Computed values

CaAgAu3P2 (space group Amm2) by DFT-PBEsol (remark: doubtful: the cell and its end members may not have kept one structure) => alloy formation enthalpy from the P42/mnm parent compounds CaAg$_{4}$P$_{2}$ and CaAu$_{4}$P$_{2}$ -13.53 meV atom⁻¹
ordered SnSi$_{2.5}$Ge$_{0.5}$C (space group Cm, #8) by DFT-PBEsol (remark: doubtful: the cell and its end members may not have kept one structure) => alloy formation enthalpy from the Cm parent compounds SnSi$_{3}$C and SnGe$_{3}$C -35.55 meV atom⁻¹
Ag3Al (space group C2/m), Pb substituting for Al, 1 in 8 by DFT (LDA) => DOS near E$_{F}$ (about ±0.4 eV) 0.291 states/eV per atom
Ni$_{2}$Zr$_{2}$Ge$_{3}$ (space group P2$_{1}$/m, #11) by HISS => DOS near E$_{F}$ (about ±0.4 eV) 0.273 states/eV per atom